ThCr2Si2-type PrNi2As2 [I4/mmm] / r²SCAN / mean atomic volume 16.9 Å^3/atom
Mn₃Cu₁₃ [Im3̄m], (111) slab / r²SCAN / surface energy σ 1.47 J/m²
niobium indium carbide MAX phase / r²SCAN / electrical resistivity of a square nanowire 8 nm wide at 300 K (r2SCAN, with any SOC correction) 32.8 μΩ-cm / r2SCAN Drude scattering time τ of electrons at 300 K, including any SOC correction 11.3 fs / electrical resistivity due to phonon scattering at 77 K in the Ziman approximation, using r2SCAN with any correction for spin-orbit interaction 2.84 μΩ-cm / plasma frequency (r2SCAN, with any SOC correction) 4.24 eV / relative increase in electron-phonon resistivity with temperature at 300 K in r²SCAN (spin-orbit correction included, if any) 0.402 % per K / resistivity along the most resistive direction divided by that along the least resistive (r²SCAN, any spin-orbit correction included) 2.06
Nd2ZnSi3 [P6/mmm] / r²SCAN / bulk modulus 93 GPa
MoSi2-type Hf₂Cu, (116) slab / r²SCAN / E_vac − EF 3.47 eV
BaAg₂GeS₄ [I4̄2m], (211) slab / r²SCAN / surface energy σ 0.48 J/m²
Co₃GaGe₂ [P6/mmm], pair: Ga Ge / PET-OMATPES, in a cluster expansion on structures that the potential relaxed and DFT didn't / critical temperature for disordering predicted by a machine-learned interatomic potential's cluster expansion 1040 K / antisite fraction at 1000 K from an MLIP-based cluster expansion 25.4 % / ordering energy from an MLIP-based cluster expansion 28 meV per atom
ordered CdSe₀.₂S₀.₈ [P6₃mc], without spin polarization / r2SCAN+rVV10 / mean atomic volume 25.7 Å^3/atom